Computed values

Measurements on O2Sn (phase not stated) find a band gap of 3.6 eV (bulk, approximate). We ran PBEsol on anatase-type O2Sn (I4_1/amd) and found that its calculated Eg is 1.49 eV.
We ran r2SCAN on cubic Ba2Fe2O7 (Fd-3m) and found that its mass per unit volume is 5.699 g cm⁻³, its mean nearest-neighbour (NN) spacing is 2.042 angstrom, its a is 10.51 angstrom and its mean bond length between the Fe site and its 6 nearest neighbours is 1.954 angstrom.